Formula  Symmetry  Case  Theory  Remark  Result
W₂AlGaS₈  Cm, monoclinic  +4.5% shear, axes [010] and [100]  DFT-PBEsol  -  minimum optical phonon frequency ω_min at the Γ point (imaginary modes negative) 87.09 cm^-1
Rh₃Pt  I4/mmm, tetragonal  -  DFT-PBEsol  -  mean atomic volume 13.9 Å³/atom
LiMgHgSb  F4̄3m, cubic  -  r2SCAN+D3(BJ)  doubtful: it includes the strain energy of another functional's geometry  enthalpy of formation -0.40 eV/atom
Mg₂Al₂S₃Te₂  P3̄m1, trigonal  at 4.5 gigapascals  DFT (LDA)  -  mean atomic volume 21.4 Å³/atom